First-principles data

At the r²SCAN level, B3 magnesium sulfide shows a polycrystalline shear modulus in the Voigt-Reuss-Hill approximation of 21.22 GPa, an E<sub>Hill</sub> of 56.93 GPa, an elastic stiffness constant C<sub>11</sub> of 75.15 GPa, an elastic stiffness constant C<sub>12</sub> of 52.27 GPa, an elastic stiffness constant C<sub>44</sub> of 32.05 GPa and a ν<sub>H</sub> of 0.342. According to MACE-MPA-0 (machine-learned potential), triclinic InGaB<sub>2</sub>As<sub>3</sub>Sb (P1) has a polycrystalline shear modulus in the Voigt-Reuss-Hill approximation of 23.98 GPa, an E<sub>Hill</sub> of 63.86 GPa, a maximum phonon frequency at Γ (simulation cell) of 394.8 cm⁻¹, an excess enthalpy over a mechanical mixture of Cm In<sub>2</sub>B<sub>2</sub>As<sub>3</sub>Sb and Cm Ga<sub>2</sub>B<sub>2</sub>As<sub>3</sub>Sb of 13.30 meV atom⁻¹, a ν<sub>H</sub> of 0.331 and a calculated Vickers hardness (empirical relation) of 3.621 GPa. At the PET-MAD-S 1.6+D3(BJ) (machine-learned potential) level, monoclinic ordered In<sub>0.25</sub>Ga<sub>0.75</sub>Se (P2/m) shows a polycrystalline shear modulus in the Voigt-Reuss-Hill approximation of 17.82 GPa, an E<sub>Hill</sub> of 44.98 GPa and a ν<sub>H</sub> of 0.262. According to HSE, BeCd3Te2Se2 (Cmm2) has a polycrystalline shear modulus in the Voigt-Reuss-Hill approximation of 20.31 GPa, an E<sub>Hill</sub> of 53.60 GPa, an excess enthalpy over a mechanical mixture of P-43m BeCd<sub>3</sub>Se<sub>4</sub> and P-43m BeCd<sub>3</sub>Te<sub>4</sub> of 17.59 meV atom⁻¹, a ν<sub>H</sub> of 0.320, a speed of sound (longitudinal, polycrystalline) of 3.720 km/s and a transverse wave speed c<sub>T</sub> in a polycrystalline solid of 1.915 km/s. According to SevenNet-0 (machine-learned potential), L12 HfIr<sub>3</sub> has a polycrystalline shear modulus in the Voigt-Reuss-Hill approximation of 61.14 GPa, an E<sub>Hill</sub> of 170.8 GPa, an elastic stiffness constant C<sub>11</sub> of 356.2 GPa, an elastic stiffness constant C<sub>12</sub> of 237.2 GPa, an elastic stiffness constant C<sub>44</sub> of 62.26 GPa and a ν<sub>H</sub> of 0.397. At the PET-OMAD-S (machine-learned potential) level, hexagonal Zr<sub>6</sub>ZnBiSb (P-6) shows a polycrystalline shear modulus in the Voigt-Reuss-Hill approximation of 49.40 GPa, an E<sub>Hill</sub> of 127.2 GPa, a maximum phonon frequency at Γ (simulation cell) of 247.6 cm⁻¹, an excess enthalpy over a mechanical mixture of P-62m Zr<sub>6</sub>ZnSb<sub>2</sub> and P-62m Zr<sub>6</sub>ZnBi<sub>2</sub> of -1.438 meV atom⁻¹, a ν<sub>H</sub> of 0.288 and a speed of sound (longitudinal, polycrystalline) of 4.543 km/s. At the PET-MAD-S 1.6 (machine-learned potential) level, cubic TiV<sub>2</sub>Mo (Fm-3m) shows a polycrystalline shear modulus in the Voigt-Reuss-Hill approximation of 22.22 GPa, an E<sub>Hill</sub> of 63.60 GPa, an elastic stiffness constant C<sub>11</sub> of 191.9 GPa, an elastic stiffness constant C<sub>12</sub> of 134.8 GPa, an elastic stiffness constant C<sub>44</sub> of 18.76 GPa and a ν<sub>H</sub> of 0.431. At the PET-MAD-S 1.6 (machine-learned potential) level, monoclinic Au<sub>2</sub>Ag<sub>8</sub>Zn (C2/m) shows a polycrystalline shear modulus in the Voigt-Reuss-Hill approximation of 27.34 GPa, an E<sub>Hill</sub> of 74.59 GPa, a ν<sub>H</sub> of 0.364, a speed of sound (longitudinal, polycrystalline) of 3.316 km/s, a transverse wave speed c<sub>T</sub> in a polycrystalline solid of 1.534 km/s and an elastic-constant Debye temperature T<sub>D</sub> of 199.4 K.